DFT results

α-CsPbI3 by PBE+D3(BJ) -> hole mass (harmonic mean over directions) 0.141 m_e
P-AuBr by vdW-DF-cx -> hole mass (harmonic mean over directions) 0.688 m_e
PbV2O6 (C2/m) by LDA (remark: doubtful) -> hole mass (harmonic mean over directions) 3.236 m_e
K2H4PN (Pm) by r2SCAN (remark: doubtful) -> hole mass (harmonic mean over directions) 7.319 m_e
ordered Ga0.4Al0.6As0.4Sb0.2P0.4 (Cm) by PBE -> hole mass (harmonic mean over directions) 0.335 m_e, highest zone-centre vibration of the computed cell 413.2 cm⁻¹, energy of mixing from Ga2Al3As2Sb3 and Ga2Al3As2P3 in the Cm structure 22.26 meV/atom
ordered HfS0.5Se1.5 (Pm), 2D form, 1 layer thick by r2SCAN+rVV10 -> hole mass (harmonic mean over directions) 0.206 m_e
ordered Mg0.5Cd1.5Sn0.5Si0.5O4 (R3m) by PBEsol -> hole mass (harmonic mean over directions) 1.305 m_e, energy of mixing from Mg4SnSiO8 and Cd4SnSiO8 in the F-43m structure 21.75 meV/atom
Al2GaAs3 (Cc) by PBEsol -> hole mass (harmonic mean over directions) 0.184 m_e
MgCd4Se5 (R3m) by PBE+D3(BJ) -> hole mass (harmonic mean over directions) 0.217 m_e
SrPbHfZrO6 (R3m) by PBEsol -> hole mass (harmonic mean over directions) 1.530 m_e
ordered Hf0.5Zr0.5SnO4 (P-1) by rSCAN -> hole mass (harmonic mean over directions) 1.701 m_e
ordered BeI1.5Br0.5 (Cm) by PBE+D3(BJ) -> hole mass (harmonic mean over directions) 2.119 m_e, shear modulus (Hill average) 5.92 GPa, Young's modulus (Hill average) 14.60 GPa, highest zone-centre vibration of the computed cell 523.8 cm⁻¹, energy of mixing from BeBr2 and BeI2 in the Ibam structure 5.637 meV/atom, Poisson's ratio (Hill average) 0.234
Tl2ZnI2Cl2 (P21) by PW91 (remark: doubtful) -> hole mass (harmonic mean over directions) 2.874 m_e
In4ScAlN6 (Cm) by PBEsol -> hole mass (harmonic mean over directions) 0.392 m_e
Li3GaAlInO6 (Cm) by PBE -> hole mass (harmonic mean over directions) 1.242 m_e, energy of mixing from Li3GaAl2O6 and Li3GaIn2O6 in the C2/m structure 22.95 meV/atom
ordered Sn0.25Ge0.125Si0.625 (Amm2) by r2SCAN (remark: doubtful: the gap is so narrow that the bands may be inverted) -> hole mass (harmonic mean over directions) 0.149 m_e